Within SG4, the (11-20) surface of Rb2K2CdP2 (R-3m) (11.6 Å film) is found to have an electron affinity χ of 1.9 eV.
A neutral Pb-on-Fe antisite in Ba3Fe2PbO9 (P-3m1) (30-atom cell, from the pure elements) was studied in r²SCAN, where its energy of formation equals 1.9 eV.